First-principles data

## (100)-oriented rutile-type magnesium hydride surface, top layer H, then Mg, from the bulk band edges
r²SCAN results
ionization potential: 7.0 eV

## C17H9Cl2NO3Pb (P-1), (100) surface, ending in Cl over H, from the bulk band edges
HSE results
ionization potential: 6.3 eV